Calculated properties

Ta₆Cr₅Mn [Immm], (001) facet, t_film = 6.5 Å by DFT-PBEsol => magnetic moment 0.4 μ_B/atom
VCo₈ [I4/mmm], (110) facet, t_film = 20.9 Å by DFT-PBEsol (remark: doubtful) => magnetic moment 1.1 μ_B/atom